{"formula": "sapphire (Al2O3)", "case": "Ca_Al–C_O complex, Q = -1, S = 1, ~C1", "xc": "DD-PBE0 on HSE06 geometries", "total aluminum spin population [electrons]": 0.13, "total carbon spin population [electrons]": 1.51, "total calcium spin population [electrons]": 0.06, "total oxygen spin population [electrons]": 0.30}